Computed values

DFT-HSE06 gives Sr substituting for Mg in wolframite-type MgWO4 (P2/c) (1 in 4) a lattice constant a of 4.842 Å, a lattice constant b of 5.804 Å, a lattice constant c of 5.034 Å, a mean distance from the doped site to its 6 nearest neighbours of 2.388 Å and a change in volume per atom of 7.821 %. r2SCAN+rVV10 predicts that Sc on the Mo site in TiMoS2Te2 (P-6m2) (site fraction 1/4) has a lattice constant a of 3.460 Å, a lattice constant c of 13.08 Å, a mean distance from the doped site to its 6 nearest neighbours of 2.581 Å and a change in volume per atom of 2.280 %.